Computed values

clean Si(001)-2×1, band of the skeletal bend at C bonded to four Si (mixed with the C-Si stretch of SiH3 bonded to C; one mode per cell) at the reacting site after the step SiH4(g) → SiH3* + H* (at the two atoms of one dimer (bare Si and bare C)), 2.4 nm² cell | rev-vdW-DF2 (remark: not checked against measurements; the product may have lower forms) | infrared intensity per cell for polarization perpendicular to the surface: 0.9 km/mol
amorphous SiO2 slab bearing 4.1 OH per square nanometer of surface, band of the Si-H stretch of SiH bonded to Cl and two O (one mode per cell) at the reacting site after the step O-SiHCl2* + H2O → O-SiHCl(OH)* + HCl (earlier: SiHCl3 binds at O-H and loses Cl as HCl), 1.5 nm² supercell | rev-vdW-DF2 (remark: not checked against measurements; one small patch, and a learned potential made the glass; the product may have lower forms) | infrared intensity per cell for polarization perpendicular to the surface: 34 km/mol
β-Si3N4(0001) with 6.0 NH2 and 6.0 NH per nm², band of the N-H stretch of hydrogen-bonded NH bonded to two Si (the higher in wavenumber of 2 such; one mode per cell) at the reacting site after the step N-H* + SiMe3Cl → N-SiMe2Cl* + CH4, 1.5 nm² cell | HSE06-D3(BJ) (remark: not checked against measurements; the product may have lower forms) | infrared intensity per cell for polarization perpendicular to the surface: 20 km/mol